DFT results

The reaction O-[C2H6ClSi]* + MoCl5 → O-MoCl4* + [C2H6ClSi]Cl at a full inhibitor layer of dichlorodimethylsilane (bound by SiMe2Cl2 + H* → SiC2H6Cl* + HCl; 2.8 per nm²), less one molecule per cell, on a-SiO2 (4.1 OH/nm²) (1.45 nm² cell) was studied in r2SCAN+rVV10 (remark: not checked against measurements; from a constrained structure, not a true saddle; one patch of a glass that a learned potential made; the slab has a lower form; the true top may be higher), where its apparent barrier (transition state vs. separated reactants) equals 0.59 eV and its barrier height measured from the adsorbed state equals 1.26 eV.